First-principles data

| compound | case | method | F_restoring on OH at t = 69.89 fs [eV/Å] |
|---|---|---|---|
| initially bare monoclinic HfO2(-111), then modified (added HBr: 0.8 per nm²) | recoil ejection of OH from the surface, kick along the outward normal to the group OH as a whole, which has 2 O-Hf bonds to the surface and whose O lies 1.11 Å below the highest atom, 1.31 nm² cell at 0 K, one trajectory after a recoil of 7.527 eV | r2SCAN molecular dynamics | 0.37 |